DFT results

Q: What does transition-state theory on optB88-vdW//r2SCAN+rVV10 (no better than guessing on published processes) give for the initial uptake of MoO2Cl2 after the inhibitor butanethiol (100 Pa; a layer with a one-molecule gap in each cell wherever it stays) on bare Cu(111) versus amorphous HfO2 with 6.7 OH per nm² (precursor at 10 Pa) (remark: r2SCAN+rVV10 missed its lab check on sticking probabilities; first steps on ideal surfaces, not a film's selectivity; one patch of a glass that a learned potential made; the limits are for a further step that takes 1 s or no time; this approach missed its lab check on selectivity)?
A: The lower bound on the base-10 logarithm of the uptake rate on Cu(111) relative to HfO2 at 250 °C is -9.5 and the upper estimate of log10 of the uptake rate on Cu(111) relative to HfO2 at 250 °C is 0.1.